Simulation summary

We ran HSE06 on Li2TlNbO4 (space group I-42m, tetragonal) and found that its volume is 14.3 Å³ per atom.